Computed values

Q: What does r2SCAN with semicore states give for an O atom (bonded to 1 In and 2 Zn at 1.88 to 2.00 Å) in amorphous InGaZnO4 (defect-free, quenched sample 7) (remark: such values missed their lab check; a learned potential made the glass)?
A: The quadrupole coupling C_Q of ¹⁷O is 4.96 MHz.